Computed values

formula & symmetry & case & functional & volume [Å³ per atom] \\
\hline
NiPtSi$_4$Ti$_2$ & Pm, no. 6 & +1.6% (001) biaxial strain & MACE-MPA-0 (machine-learned potential) & 15.0 \\